[r²SCAN+rVV10] SrNi2Ge2 [I4/mmm], no spin: enthalpy of formation = -0.53 eV/atom
[r²SCAN+U] PbMn2Ti3O12 [P-421m]: enthalpy of formation = -2.40 eV/atom
[DFT (r2SCAN)] NaCd2AlO4 [Pmn21]: enthalpy of formation = -1.99 eV/atom
[r²SCAN+U] CaNi3O6 [P63/m]: enthalpy of formation = -1.42 eV/atom
[r²SCAN+rVV10] Zr15Ag2Hg2Sb [R-3c]: enthalpy of formation = -0.21 eV/atom
[DFT (r2SCAN)] rhombohedral TiHf₃Y₃N₈ [R3̄m, #166]: enthalpy of formation = -1.87 eV/atom
[r²SCAN+rVV10] tetragonal AlPd₂CsGe [P4/nmm, #129]: enthalpy of formation = -0.35 eV/atom
[DFT (r2SCAN)] triclinic AlMn₁₀Si₉N₂₀ [P1, #1]: enthalpy of formation = -1.01 eV/atom